DFT results

Calculations on F on O's site next to a vacancy of Hf in monoclinic HfO2 (space group P21/c) with HSE06 (remark: the host may rearrange around F_O–v_Hf(-1)) yield a net spin moment (charge -1) of 0 μB.